{"compound": "SiCl2I_ads → SiCl2_ads + I_ads on silicon-terminated NbSi2(10-12)", "method": "optB88-vdW//rev-vdW-DF2", "remark": "the same calculation in rev-vdW-DF2 missed its lab check", "reaction barrier measured from the adsorbed reactant [eV]": 0.08}